Computed values

According to optB88-vdW, a neutral In interstitial (In(i)) in InAl5PAs5 (P1, #1) (vs. pure elements, 36 atoms/cell) (remark: doubtful: it includes the strain energy of another functional's geometry) has a formation energy of 4.51 eV.

At the r2SCAN+rVV10 level, a FeCo4Ni4(001) slab (I4/mmm, #139) (3.5 Å thick film) (remark: doubtful: it includes the strain energy of another functional's geometry) shows a surface energy of 2.72 J/m2.

According to HSE12+SOC, BaSiF6 (Fm-3m, #225) has a computed band gap of 9.66 eV.

According to HSE06 hybrid DFT, Cs5CuSb2 (R-3m, #166) has a computed widest gap near the Fermi level of 1.403 eV and a computed gap between filled and empty levels of 1.403 eV.

According to DFT (PBEsol), a substitutional Cr impurity at the Mg site (Cr(Mg)) in spinel MgV2O4 (Fd-3m, #227) (site fraction 1/4) (remark: not the ground state) has a density of states within about 0.4 eV of the Fermi level of 0.704 states/eV per atom, a spin polarisation near the Fermi level of 73.58 %, a net spin moment of the cell of 18.98 μB and a largest spin moment on one atom of 2.985 μB.

According to r2SCAN meta-GGA, the (110) facet of rutile (TiO2) (9.8 Å thick film) has a computed smallest direct gap of 1.751 eV. In the lab, bulk TiO2 (rutile, P42/mnm) shows a smallest direct gap of 3.2 eV.

According to DFT (PBEsol), the (100) surface of Zr2Rh2Au (P4/mbm) (3.7 Å film) has a computed band gap of 0.00 eV.

According to HSE06 hybrid DFT, a substitutional Au impurity at the Pd site (Au(Pd)) in WPd12 (Im-3, #204) (site fraction 1/24) has a density of states within about 0.4 eV of the Fermi level of 0.592 states/eV per atom.

According to vdW-DF3-opt2, YNiAl2 (Cmcm, #63) has a computed band gap of 0.00 eV.

At the HISS level, neutral interstitial H (H(i)) in Pd3SbO8 (R-3m, #166) (periodic cell with 24 atoms) shows a density of states within about 0.4 eV of the Fermi level of 0.108 states/eV per atom.

At the DFT-LDA level, the (110) surface of Zr2TiNi (P4mm) (6.5 Å film) shows a work function of 3.94 eV.

At the r2SCAN+rVV10 level, a neutral Se vacancy (site 4 of 4) in W2MoVSe8 (Pmm2) (24-atom cell) shows a mean outward shift of the defect site's first shell of neighbours of 0.094 Å and a largest shift of a host atom of 0.185 Å.

According to v2-sregTM, a substitutional N impurity at the C site (N(C)) (site 4 of 5) in ordered Ta0.75Nb0.25C (R-3m, #166) (N doping level: 12.5%) has a density of states within about 0.4 eV of the Fermi level of 0.336 states/eV per atom.

According to HISS, a neutral Te vacancy (V(Te)) (site 4 of 4) in Cu3Ga3Se2Te4 (Cc, #9) (periodic cell with 24 atoms) has a computed widest gap near the Fermi level of 1.069 eV and a computed gap between filled and empty levels of 1.069 eV.

According to HISS, a V4N3(100) slab (I4/mmm, #139) (8.1 Å thick film) has a work function of 3.31 eV.

At the r2SCAN meta-GGA level, a neutral F vacancy (V(F)) in BaSnF6 (Fm-3m, #225) (periodic cell with 32 atoms) shows a mean outward shift of the defect site's first shell of neighbours of -0.289 Å and a largest shift of a host atom of 0.340 Å.

At the DFT (PBEsol) level, a 2D sheet of Sn2PtS6 shows an electron affinity of 4.84 eV.

According to DFT-LDA, a neutral Bi-on-Sb antisite (Bi(Sb)) (site 1 of 5) in BiSb5Te9 (P3m1, #156) (periodic cell with 45 atoms) has a computed gap between filled and empty levels of 0.131 eV.

According to r2SCAN meta-GGA, a neutral In vacancy (V(In)) in Hf2InC MAX phase (periodic cell with 32 atoms) has a mean outward shift of the defect site's first shell of neighbours of -0.003 Å and a largest shift of a host atom of 0.029 Å.

At the HSE06 hybrid DFT level, the (11-20) surface of Ti2TaMo3 (P3m1) (9.1 Å film) (remark: doubtful: it includes the strain energy of another functional's geometry) shows a surface energy of 2.59 J/m2.

At the LAK level, YWAs3 (P21/m) (remark: doubtful: it includes the strain energy of another functional's geometry) shows a formation energy of -0.22 eV/atom.

At the HSE06 hybrid DFT level, a substitutional As impurity at the Si site (As(Si)) (site 3 of 3) in Y2Ir3PtSi4 (C222, #21) (site fraction 1/12) shows a density of states within about 0.4 eV of the Fermi level of 0.319 states/eV per atom.

At the rev-vdW-DF2 level, a sheet of InGaSe2 (P3m1) (1 layer) shows an electron effective mass of 0.16 m_e.

According to r2SCAN meta-GGA, Ca substituting for Sr in BaSrPtZn (R3m) (1 in 7) has a lattice constant a of 4.467 Å, a lattice constant c of 24.37 Å, a mean distance from the doped site to its 6 nearest neighbours of 3.101 Å and a change in volume per atom of -0.900 %.